Calculated properties

With binary-encounter-Bethe (BEB) theory on G0W0 levels//ωB97X-D3(BJ), we obtain for gaseous W(PH3) (name: (phosphine)tungsten) (remark: not checked against measurements; a ground state's spin is unsure) an electron-impact ionization rate coefficient (Maxwellian electrons, kT = 2 eV) of 4.2e-15 m³/s, an electron-impact ionization rate coefficient (Maxwellian electrons, kT = 3 eV) of 1.6e-14 m³/s, an electron-impact ionization rate coefficient (Maxwellian electrons, kT = 5 eV) of 5.4e-14 m³/s and an electron-impact ionization rate coefficient (Maxwellian electrons, kT = 10 eV) of 1.7e-13 m³/s.
Calculations on gaseous FeBr(CO) (name: bromo(carbonyl)iron) with binary-encounter-Bethe (BEB) theory on G0W0 levels//ωB97X-D3(BJ) (remark: not checked against measurements) yield an electron-impact ionization rate coefficient (Maxwellian electrons, kT = 2 eV) of 4.3e-16 m³/s, an electron-impact ionization rate coefficient (Maxwellian electrons, kT = 3 eV) of 3e-15 m³/s, an electron-impact ionization rate coefficient (Maxwellian electrons, kT = 5 eV) of 1.7e-14 m³/s and an electron-impact ionization rate coefficient (Maxwellian electrons, kT = 10 eV) of 7.8e-14 m³/s.
Calculations on gaseous CH2=CMeCOOMe (name: methyl methacrylate) with binary-encounter-Bethe (BEB) theory on G0W0 levels//ωB97X-D3(BJ) (remark: not checked against measurements) yield an electron-impact ionization rate coefficient (Maxwellian electrons, kT = 2 eV) of 2.4e-16 m³/s, an electron-impact ionization rate coefficient (Maxwellian electrons, kT = 3 eV) of 2.2e-15 m³/s, an electron-impact ionization rate coefficient (Maxwellian electrons, kT = 5 eV) of 1.7e-14 m³/s and an electron-impact ionization rate coefficient (Maxwellian electrons, kT = 10 eV) of 9.6e-14 m³/s.
With binary-encounter-Bethe (BEB) theory on G0W0 levels//ωB97X-D3(BJ), we obtain for gaseous AlH2(AsH3) (name: (arsine)dihydridoaluminium) (remark: not checked against measurements) an electron-impact ionization rate coefficient (Maxwellian electrons, kT = 2 eV) of 1.1e-15 m³/s, an electron-impact ionization rate coefficient (Maxwellian electrons, kT = 3 eV) of 5.7e-15 m³/s, an electron-impact ionization rate coefficient (Maxwellian electrons, kT = 5 eV) of 2.6e-14 m³/s and an electron-impact ionization rate coefficient (Maxwellian electrons, kT = 10 eV) of 1e-13 m³/s.
With binary-encounter-Bethe (BEB) theory on G0W0 levels//ωB97X-D3(BJ), we obtain for gaseous RhCl(PF3) (name: chloro(trifluorophosphine)rhodium) (remark: not checked against measurements; a ground state's spin is unsure) an electron-impact ionization rate coefficient (Maxwellian electrons, kT = 2 eV) of 4e-16 m³/s, an electron-impact ionization rate coefficient (Maxwellian electrons, kT = 3 eV) of 3.1e-15 m³/s, an electron-impact ionization rate coefficient (Maxwellian electrons, kT = 5 eV) of 2e-14 m³/s and an electron-impact ionization rate coefficient (Maxwellian electrons, kT = 10 eV) of 1e-13 m³/s.
With binary-encounter-Bethe (BEB) theory on G0W0 levels//ωB97X-D3(BJ), we obtain for gaseous ScCl3(py) (name: trichloro(pyridine)scandium) (remark: not checked against measurements) an electron-impact ionization rate coefficient (Maxwellian electrons, kT = 2 eV) of 5.8e-16 m³/s, an electron-impact ionization rate coefficient (Maxwellian electrons, kT = 3 eV) of 5.3e-15 m³/s, an electron-impact ionization rate coefficient (Maxwellian electrons, kT = 5 eV) of 3.6e-14 m³/s and an electron-impact ionization rate coefficient (Maxwellian electrons, kT = 10 eV) of 1.9e-13 m³/s.
With binary-encounter-Bethe (BEB) theory on G0W0 levels//ωB97X-D3(BJ), we obtain for gaseous GeMeI2 (name: diiodo(methyl)germanium) (remark: not checked against measurements) an electron-impact ionization rate coefficient (Maxwellian electrons, kT = 2 eV) of 1.1e-15 m³/s, an electron-impact ionization rate coefficient (Maxwellian electrons, kT = 3 eV) of 7.4e-15 m³/s, an electron-impact ionization rate coefficient (Maxwellian electrons, kT = 5 eV) of 3.9e-14 m³/s and an electron-impact ionization rate coefficient (Maxwellian electrons, kT = 10 eV) of 1.7e-13 m³/s.
With binary-encounter-Bethe (BEB) theory on G0W0 levels//ωB97X-D3(BJ), we obtain for gaseous MoCl(OH) (name: chloro(hydroxo)molybdenum) (remark: not checked against measurements) an electron-impact ionization rate coefficient (Maxwellian electrons, kT = 2 eV) of 5.2e-16 m³/s, an electron-impact ionization rate coefficient (Maxwellian electrons, kT = 3 eV) of 3.6e-15 m³/s, an electron-impact ionization rate coefficient (Maxwellian electrons, kT = 5 eV) of 2e-14 m³/s and an electron-impact ionization rate coefficient (Maxwellian electrons, kT = 10 eV) of 9.1e-14 m³/s.
With binary-encounter-Bethe (BEB) theory on G0W0 levels//ωB97X-D3(BJ), we obtain for gaseous SiHF2I (name: difluoroiodosilane) (remark: not checked against measurements) an electron-impact ionization rate coefficient (Maxwellian electrons, kT = 2 eV) of 2.4e-16 m³/s, an electron-impact ionization rate coefficient (Maxwellian electrons, kT = 3 eV) of 2e-15 m³/s, an electron-impact ionization rate coefficient (Maxwellian electrons, kT = 5 eV) of 1.3e-14 m³/s and an electron-impact ionization rate coefficient (Maxwellian electrons, kT = 10 eV) of 6.9e-14 m³/s.
With binary-encounter-Bethe (BEB) theory on G0W0 levels//ωB97X-D3(BJ), we obtain for gaseous SbCl2(OEt) (name: dichloro(ethoxo)antimony) (remark: not checked against measurements) an electron-impact ionization rate coefficient (Maxwellian electrons, kT = 2 eV) of 3.6e-16 m³/s, an electron-impact ionization rate coefficient (Maxwellian electrons, kT = 3 eV) of 3.4e-15 m³/s, an electron-impact ionization rate coefficient (Maxwellian electrons, kT = 5 eV) of 2.4e-14 m³/s and an electron-impact ionization rate coefficient (Maxwellian electrons, kT = 10 eV) of 1.3e-13 m³/s.
Calculations on gaseous HfOBr2 (name: dibromooxohafnium) with binary-encounter-Bethe (BEB) theory on G0W0 levels//ωB97X-D3(BJ) (remark: not checked against measurements) yield an electron-impact ionization rate coefficient (Maxwellian electrons, kT = 2 eV) of 3.6e-16 m³/s, an electron-impact ionization rate coefficient (Maxwellian electrons, kT = 3 eV) of 3.3e-15 m³/s, an electron-impact ionization rate coefficient (Maxwellian electrons, kT = 5 eV) of 2.2e-14 m³/s and an electron-impact ionization rate coefficient (Maxwellian electrons, kT = 10 eV) of 1.1e-13 m³/s.
With binary-encounter-Bethe (BEB) theory on G0W0 levels//ωB97X-D3(BJ), we obtain for gaseous LaF2 (name: lanthanum difluoride) (remark: not checked against measurements) an electron-impact ionization rate coefficient (Maxwellian electrons, kT = 2 eV) of 2e-15 m³/s, an electron-impact ionization rate coefficient (Maxwellian electrons, kT = 3 eV) of 7.1e-15 m³/s, an electron-impact ionization rate coefficient (Maxwellian electrons, kT = 5 eV) of 2.4e-14 m³/s and an electron-impact ionization rate coefficient (Maxwellian electrons, kT = 10 eV) of 7.7e-14 m³/s.